{"compound": "4H-carborundum", "system": "complex of fluorine at an interstitial site and an oxygen substitutional on carbon (F_i–O_C), 4H polytype, charge 0, spin 1/2, on the quasi-cubic site of C, about Cs symmetry, nucleus: Si with 4 C at 1.89 to 1.90 Å, 3.3 Å from the atom with the most spin", "method": "r2SCAN on HSE06 geometries", "net spin on the atom (in its Voronoi cell) [electrons]": 0.021}
{"compound": "gallium(III) arsenide", "system": "complex of hydrogen at an interstitial site and a vacancy on the arsenic sublattice (H_i–V_As), charge -1, spin 1/2, about C1 symmetry, nucleus: Ga with 3 As at 2.49 to 2.67 Å, 1 Ga at 2.73 Å and 1 H at 2.77 Å, 3.62 Å from the atom with the most spin", "method": "DD-PBE0 on HSE06 geometries", "remark": "this charge is never the stable one", "net spin on the atom (in its Voronoi cell) [electrons]": 0.043}
{"compound": "beta-trisilicon tetranitride", "system": "complex of a vacancy on the nitrogen sublattice and a titanium substitutional on silicon (V_N–Ti_Si), charge -3, spin 1, on the N site with 3 Si at a mean 1.74 Å, about Cs symmetry, nucleus: Si with 4 N at 1.67 to 1.77 Å, 2.95 Å from the atom with the most spin, mean of 2 alike", "method": "DD-PBE0 on HSE06 geometries", "remark": "the ground state is unsure", "net spin on the atom (in its Voronoi cell) [electrons]": 0.024}
{"compound": "m-hafnium dioxide", "system": "complex of hydrogen at an interstitial site and a lanthanum substitutional on hafnium (H_i–La_Hf), charge -1, spin 1/2, about C1 symmetry, nucleus: Hf with 7 O at 2.04 to 2.24 Å, 5.64 Å from the atom with the most spin", "method": "r2SCAN on HSE06 geometries", "remark": "this charge is never the stable one", "net spin on the atom (in its Voronoi cell) [electrons]": 0.010}
{"compound": "elemental silicon", "system": "platinum at an interstitial site (Pt_i), charge +1, spin 1/2, about C2h symmetry, nucleus: Si with 4 Si at 2.32 to 2.37 Å, 3.91 Å from the atom with the most spin, mean of 4 alike", "method": "DD-PBE0 on HSE06 geometries", "remark": "probably depends on the cell's size", "net spin on the atom (in its Voronoi cell) [electrons]": 0.015}
{"compound": "α-quartz silicon dioxide", "system": "complex of a vacancy on the silicon sublattice and a fluorine substitutional on oxygen (V_Si–F_O), charge -2, spin 1/2, about C1 symmetry, nucleus: Si with 4 O at 1.60 to 1.65 Å, 1.6 Å from the atom with the most spin", "method": "HSE", "remark": "HSE06, which gave the structure, may spread the hole too far", "net spin on the atom (in its Voronoi cell) [electrons]": 0.004, "net s spin on the atom (in its PAW sphere) [electrons]": -0.004, "net p spin on the atom (in its PAW sphere) [electrons]": -0.003, "net d spin on the atom (in its PAW sphere) [electrons]": 0.007}
{"compound": "indium gallium zinc oxide", "space_group": "P2/m", "system": "nitrogen substitutional on oxygen (N_O), Ga and Zn ordered in rows, charge 0, spin 1/2, on the O site with 2 Ga and 2 Zn at a mean 2.03 Å, about Cs symmetry, nucleus: Ga with 4 O at 1.87 to 2.20 Å and 1 N at 1.92 Å, 1.92 Å from the atom with the most spin, mean of 2 alike", "method": "PBEsol on HSE06 geometries", "net spin on the atom (in its Voronoi cell) [electrons]": -0.005}
{"compound": "m-zirconium oxide", "system": "complex of hydrogen at an interstitial site and a vacancy on the oxygen sublattice (H_i–V_O), charge -2, spin 1/2, on the O site with 4 Zr at a mean 2.21 Å, about C1 symmetry, nucleus: Zr with 6 O at 2.11 to 2.29 Å, with the most spin", "method": "HSE", "net spin on the atom (in its Voronoi cell) [electrons]": 0.273, "net s spin on the atom (in its PAW sphere) [electrons]": 0.015, "net p spin on the atom (in its PAW sphere) [electrons]": 0.001, "net d spin on the atom (in its PAW sphere) [electrons]": 0.166, "net f spin on the atom (in its PAW sphere) [electrons]": 0.001}